Simulation summary

bilayer of H-WSTe (S-W-Te from the bottom) on H-WSTe (Te-W-S from the bottom) in AbA CbC stacking, stacking notation starts at the bottom, capitals mark anions by rev-vdW-DF2 (remark: not checked against measurements) => rigid-layer shear (C) mode frequency 15.7 cm^-1, wavenumber of the rigid-layer breathing mode 24.9 cm^-1